compound	symmetry	case	method	near-Fermi-level density of states (DOS, window half-width ≈ 0.2 eV) [states/eV per atom]
Sn2PbSi	I-42d	+1% uniaxial strain along [110]	OFR2	0.066